Simulation summary

elementary step CH2OH* + * → CH2* + OH* on tetragonal WSi2(112) with Si termination
functional: optB88-vdW//rev-vdW-DF2
remark: not checked against measurements; the surface itself rearranges
reaction energy with each species adsorbed separately: -1.46 eV

the reaction SiCl3N(C(CH3)(NCH(CH3)2))(CH(CH3)2)* → iPr-amd* + SiCl3* on Si-terminated NiSi2(111), iPr-amd: N,N'-diisopropylacetamidinate
functional: rev-vdW-DF2
remark: not checked against measurements; a lower, chelated state may have been missed
reaction energy with each species adsorbed separately: -1.31 eV